formula & symmetry & case & theory & remark & result \\
\hline
α-cristobalite SiO2(101) with 4.9 single silanols per nm² & - & reaction O-MoCl4* + N2H4 → O-MoCl3(NHNH2)* + HCl (co-reactant's ligand exchange; following O-H* + MoCl5 → O-MoCl4* + HCl; the grafted Mo is bonded to one O of the surface), 1.63 nm² cell & r²SCAN+rVV10 & not checked against measurements & adsorption energy before reaction (negative if bound) -1.81 eV; reaction energy (from the separated reactants to the separated products) -0.66 eV; reaction energy (from the separated reactants to the separated products, at the best site found) -0.82 eV; reaction energy (from the separated reactants to the adsorbed products, before desorption) -0.92 eV; desorption energy of the gaseous product 0.26 eV \\
second transition state in the aqueous cleavage of the Si-O bond of SiH-O at a corner of the cage Si4O6, whose other corners bear H (a cluster model of hydrogen silsesquioxane) by OH⁻ & - & 3 further explicit waters, etchant at 1 mol/L, associative path; at this point: 2 H transfers & B3LYP-D4/C-PCM & - & Si-O distance (bond to the leaving group) 1.786 Å; magnitude of the imaginary frequency 650 cm-1 \\
As(OH) + O channel of gas-phase AsO(OH) dissociation & - & - & ωB97M-V//ωB97X-D3(BJ) & not checked against measurements & bond dissociation energy at 0 K 5.56 eV \\
amorphous InGaZnO₄ with a low mass density of 5.53 g cm⁻³ & - & O atom (bonded to 2 Ga and 1 Zn; 3.46 Å from the defect) at interstitial H (charge +1; as a hydroxyl; nearest metals Ga at 2.4 Å, In at 2.7 Å, Ga at 2.8 Å, Zn at 2.9 Å and Ga at 2.9 Å) & HSE06 on r²SCAN geometries & such values missed their lab check; a learned potential made the glass & quadrupole coupling C_Q of ¹⁷O 5.16 MHz \\
the aqueous cleavage of the Si-O bond of SiF3-OSiH3 (a cluster model of SiO2) by NH3 & - & 3 further explicit waters, etchant at 1 mol/L, associative path & ωB97M-V/C-PCM//B3LYP-D4 & this method missed its lab check & Gibbs energy barrier at 25 °C (largest rise from the reactants or any minimum reached first, even off the path) 77.4 kJ/mol; log10 of the Eyring rate per bond in s⁻¹ (25 °C, 1 mol/L of etchant) -0.8 \\
Sr-Ti co-doped wurtzite GaN with 12.5% Sr and 12.5% Ti on the cation sites & - & stress-free, single Ga₃₆Sr₆Ti₆N₄₈ special quasirandom structure, collective polarization reversal through the hexagonal-BN-like intermediate & LDA & the same calculation in r2SCAN+rVV10 missed its lab check; real films switch at far lower fields & intrinsic coercive field from the path's steepest slope (forward) 35.1 MV/cm; intrinsic coercive field from the path's steepest slope (backward) 31.7 MV/cm \\
gas-phase reaction Rh(acnac)3 + NH3 → Rh(NH2)(acnac)2 + Hacnac & - & acnac: 4-methylamino-3-penten-2-onato & transition-state theory on PBE0-D3(BJ) & not checked against measurements; the saddle lies below the separated products; the barrier from the reactants' complex may be much higher & log10 of the rate per molecule in s⁻¹ under 100 Pa of the co-reactant (200 °C) -4.7; log10 of the rate per molecule in s⁻¹ under 100 Pa of the co-reactant (300 °C) -2.0; log10 of the rate per molecule in s⁻¹ under 100 Pa of the co-reactant (400 °C) -1.4 \\
cubic Cu & #225 & cleavage fracture on a (111) plane decorated with Mg_Cu substitutional defects, 4.52 Mg atoms/nm² (1 per 4 primitive surface cells), charge-neutral supercell, cleaved between atomic layers 2.06 Å apart & RPBE on rescaled r²SCAN geometries & not checked against measurements & relaxed work of separation (both faces together) 1.959 J/m² \\